Computed values

Q: What does r2SCAN, with independent particles give for Fe3Co (space group P4/mmm)?
A: The k<sub>film</sub>(248 nm) is 2.65 and the 248 nm refractive index (RI) of the film is 1.13.

Task: estimate the r2SCAN+rVV10, with independent particles result for SrCu<sub>4</sub>As<sub>2</sub> (space group R-3m, No. 166).
Answer: k<sub>film</sub>(248 nm) 1.90 and 248 nm refractive index (RI) of the film 2.05

Task: estimate the r2SCAN, with independent particles result for Y3Pd2Au3 (space group P-62m).
Answer: k<sub>film</sub>(248 nm) 1.82 and 248 nm refractive index (RI) of the film 1.86

Task: estimate the r2SCAN, with independent particles result for NdCuAg (space group C2/m).
Answer: k<sub>film</sub>(248 nm) 1.74 and 248 nm refractive index (RI) of the film 1.41

Task: estimate the r2SCAN+U with the gap of HSE06, with independent particles result for Sr3Fe3TaSi2O14 (space group P321).
Answer: k<sub>film</sub>(248 nm) 0.40 and 248 nm refractive index (RI) of the film 2.35

Q: What does r2SCAN, with independent particles give for Ca<sub>2</sub>NiAlO<sub>5</sub> (space group Ima2, No. 46)?
A: The k<sub>film</sub>(248 nm) is 0.34 and the 248 nm refractive index (RI) of the film is 1.87.

Q: What does r2SCAN, with independent particles give for Mn<sub>5</sub>Ga<sub>3</sub> (space group Cmmm, No. 65)?
A: The k<sub>film</sub>(248 nm) is 2.40 and the 248 nm refractive index (RI) of the film is 1.86.

Task: estimate the r2SCAN, with independent particles result for Ag<sub>6</sub>ZnIn<sub>2</sub> (space group P4<sub>2</sub>/mnm, No. 136).
Answer: k<sub>film</sub>(248 nm) 1.67 and 248 nm refractive index (RI) of the film 0.95

Q: What does r2SCAN+U with the gap of HSE06, with independent particles give for Sc<sub>4</sub>V<sub>2</sub>O<sub>9</sub> (space group P-3c1, No. 165)?
A: The k<sub>film</sub>(248 nm) is 0.17 and the 248 nm refractive index (RI) of the film is 2.39.

Q: What does r2SCAN, with independent particles give for YIr3B2 (space group P6/mmm)?
A: The k<sub>film</sub>(248 nm) is 2.10 and the 248 nm refractive index (RI) of the film is 2.38.

Q: What does r2SCAN, with independent particles give for alpha-Sr2VO4 (space group I4/mmm)?
A: The k<sub>film</sub>(248 nm) is 0.73 and the 248 nm refractive index (RI) of the film is 2.10.

Q: What does r2SCAN, with independent particles give for InZr4N3 (space group P63/mmc)?
A: The k<sub>film</sub>(248 nm) is 1.62 and the 248 nm refractive index (RI) of the film is 2.23.

Task: estimate the r2SCAN, with independent particles result for NiSn (space group P6/mmm, No. 191).
Answer: k<sub>film</sub>(248 nm) 2.62 and 248 nm refractive index (RI) of the film 1.92

Task: estimate the r2SCAN, with independent particles result for Mg<sub>3</sub>RuO<sub>6</sub> (space group R-3, No. 148).
Answer: k<sub>film</sub>(248 nm) 0.32 and 248 nm refractive index (RI) of the film 1.93

Q: What does r2SCAN, with independent particles give for L21 Ni<sub>2</sub>TaAl?
A: The k<sub>film</sub>(248 nm) is 2.98 and the 248 nm refractive index (RI) of the film is 1.75.

Task: estimate the r2SCAN, with independent particles result for NbN (space group Fm-3m).
Answer: k<sub>film</sub>(248 nm) 1.17 and 248 nm refractive index (RI) of the film 2.12

Task: estimate the r2SCAN with the gap of HSE06, with independent particles result for SrLaCuGaO<sub>5</sub> (space group Cc, No. 9).
Answer: k<sub>film</sub>(248 nm) 0.40 and 248 nm refractive index (RI) of the film 1.69

Task: estimate the r2SCAN with the gap of HSE06, with independent particles result for CaVO<sub>2</sub> (space group R-3m, No. 166).
Answer: k<sub>film</sub>(248 nm) 1.03 and 248 nm refractive index (RI) of the film 1.73

Q: What does r2SCAN, with independent particles give for ReAl<sub>12</sub> (space group Im-3, No. 204)?
A: The k<sub>film</sub>(248 nm) is 3.28 and the 248 nm refractive index (RI) of the film is 1.15.

Q: What does r2SCAN with the gap of HSE06, with independent particles give for Ba<sub>2</sub>Ir<sub>3</sub>O<sub>8</sub> (space group C2/m, No. 12)?
A: The k<sub>film</sub>(248 nm) is 0.66 and the 248 nm refractive index (RI) of the film is 2.27.

Q: What does r2SCAN, with independent particles give for hcp Ni?
A: The k<sub>film</sub>(248 nm) is 1.53 and the 248 nm refractive index (RI) of the film is 1.33.

Task: estimate the r2SCAN+U with the gap of HSE06, with independent particles result for LuCu<sub>2</sub>O<sub>4</sub> (space group I4<sub>1</sub>/a, No. 88).
Answer: k<sub>film</sub>(248 nm) 1.26 and 248 nm refractive index (RI) of the film 1.96

Q: What does r2SCAN+rVV10, with independent particles give for Sc<sub>2</sub>SbS (space group R-3m, No. 166)?
A: The k<sub>film</sub>(248 nm) is 1.69 and the 248 nm refractive index (RI) of the film is 2.24.

Q: What does r2SCAN, with independent particles give for 1T-TiTe<sub>2</sub> (space group P-3m1, No. 164)?
A: The k<sub>film</sub>(248 nm) is 1.80 and the 248 nm refractive index (RI) of the film is 1.52.

Task: estimate the r2SCAN, with independent particles result for TiTaN (space group P3m1, No. 156).
Answer: k<sub>film</sub>(248 nm) 2.21 and 248 nm refractive index (RI) of the film 2.20

Q: What does r2SCAN with the gap of HSE06, with independent particles give for LaZnSbO (space group P4/nmm, No. 129)?
A: The k<sub>film</sub>(248 nm) is 2.59 and the 248 nm refractive index (RI) of the film is 1.81.

Task: estimate the r2SCAN, with independent particles result for Hf<sub>4</sub>CdZn (space group Cmmm, No. 65).
Answer: k<sub>film</sub>(248 nm) 2.07 and 248 nm refractive index (RI) of the film 2.04

Task: estimate the r2SCAN, with independent particles result for Sc2ZnN (space group P63/mmc).
Answer: k<sub>film</sub>(248 nm) 1.67 and 248 nm refractive index (RI) of the film 2.36

Q: What does r2SCAN, with independent particles give for In<sub>5</sub>Ge (space group Cmmm, No. 65)?
A: The k<sub>film</sub>(248 nm) is 2.53 and the 248 nm refractive index (RI) of the film is 0.30.

Task: estimate the r2SCAN, with independent particles result for TiFeCo<sub>2</sub> (space group Fm-3m, No. 225).
Answer: k<sub>film</sub>(248 nm) 3.03 and 248 nm refractive index (RI) of the film 1.16

Q: What does r2SCAN+U with the gap of HSE06, with independent particles give for pyrochlore Lu<sub>2</sub>V<sub>2</sub>O<sub>7</sub>?
A: The k<sub>film</sub>(248 nm) is 0.72 and the 248 nm refractive index (RI) of the film is 2.63.

Q: What does r2SCAN+U with the gap of HSE06, with independent particles give for FeVMoO7 (space group P-1)?
A: The k<sub>film</sub>(248 nm) is 0.82 and the 248 nm refractive index (RI) of the film is 2.62.